Task: estimate the r2SCAN+rVV10 result for the etch step (*Ge)2(*GeH)GeH + HBr(g) → (*Ge)(*GeH)GeHBr + *GeH (HBr breaking the Ge-Ge back bond) on (100) germanium with a 2×1 dimer reconstruction and every dimer atom singly H-terminated (1.28 nm² supercell).
Answer: zero-point correction to the adsorption energy before reaction 0.03 eV and zero-point correction to the reaction energy (from the separated reactants to the product) 0.06 eV

Q: What does r2SCAN+rVV10 give for the reaction N2H4(g) + Cl* → N2H3* + HCl(g) (exchange with a surface group; the molecule's H atom bonds to the surface group's Cl atom, and the rest of the molecule stays on the surface) at a surface Ga atom on otherwise unpassivated GaN(101̄0) surface (neighbouring N capped by H, 1.32 nm² simulation cell)?
A: The zero-point correction to the adsorption energy before reaction is 0.08 eV and the zero-point correction to the reaction energy (from the separated reactants to the separated products) is -0.09 eV.